Simulation summary

DFT (r2SCAN) run on Pt7Sn [Fm-3m], Zn substituting for Sn, 1 in 4 finished: a-axis lattice constant = 7.934 Å, mean dopant–neighbour distance over the 12 closest atoms = 2.762 Å, ΔV_atom/V_atom = -1.230 %
r2SCAN+D3(BJ) run on rhombohedral perovskite AlBiO3, Au_Al, 1 in 8 finished: net spin magnetisation per cell = 2 Bohr magnetons, max. atomic spin moment m_s = 0.919 Bohr magnetons
DFT (LDA) run on Rh2CdO4 [Fd-3m, #227], Rh_Cd (q = 0), 28-atom cell finished: net spin magnetisation per cell = 2.983 Bohr magnetons, max. atomic spin moment m_s = 1.633 Bohr magnetons
DFT (r2SCAN) run on GeSi3C3Sn [P1, #1], N_C (site 6 of 6), 1 in 12 finished: energy of substitution = -0.43 eV
DFT-PBEsol run on Ir5Co4 [I4/mmm], neutral N interstitial, 27-atom cell, from the pure elements (remark: not the ground state) finished: E_form = 0.74 eV
hybrid DFT (HSE06) run on Ni3PdPtFe5(010) [Amm2, #38], 5.4 Å film (remark: doubtful: it includes the strain energy of another functional's geometry) finished: γ_surf = 1.97 J m-2
r2SCAN+D3(BJ) run on GaYI [P-3m1, #164], 2D form, 2 layers finished: average DOS within approximately ±0.2 eV of the Fermi level = 0.200 states/eV per atom
DFT (r2SCAN) run on TiNi7 [Fm-3m] finished: a-axis lattice constant = 7.056 Å
DFT (r2SCAN) run on YFe4Sn6, (001) film, about 9 Å thick (on the ordered crystal's own axes), with Pb for the outermost Sn (remark: doubtful) finished: work function Φ = 4.11 eV
LAK run on Ru6Ti2B [Fm-3m, #225] finished: average DOS within approximately ±0.4 eV of the Fermi level = 1.018 states/eV per atom
hybrid DFT (HSE06) run on BaN6(010) [P2_1/m, #11], 6.5 Å film finished: γ_surf = 0.30 J m-2
DFT-PBEsol run on TaZr3Y3N8 [R-3m, #166], Vac_Zr (q = 0), 30-atom cell finished: average DOS within approximately ±0.4 eV of the Fermi level = 0.148 states/eV per atom
DD-r2SCANH run on ordered In0.625Ga0.375N [Pm, #6] finished: calculated max. energy gap near E_F = 1.444 eV, calculated energy separation between the highest filled and lowest empty states = 1.444 eV
DFT (r2SCAN) run on Co4Rh2Ir(100) [C2/m, #12], 12.7 Å film finished: work function Φ = 4.60 eV
DFT-PBEsol run on ordered Cd2Sn2.5Ge0.5O8 [P-1, #2], Vac_O (q = 0) (site 7 of 8), 26-atom cell, from the pure elements finished: E_form = 4.06 eV
SevenNet-0 (machine-learned potential) run on TaSc2Ba3O9 [P-3m1, #164], Sc_Ba (q = 0) (site 1 of 2), 30-atom cell, from the pure elements finished: E_form = -2.32 eV